Computed values

According to r2SCAN+D3(BJ), NbHfSe4 [P2/m] (under 4 GPa pressure) has a longest distance from Se to its first shell of neighbours of 2.625 Å and a change in volume of -7.949 %.
At the HSE06@PBE level, ordered ZnAl1.5In0.5Se4 [C2] shows a calculated smallest direct gap of 2.675 eV.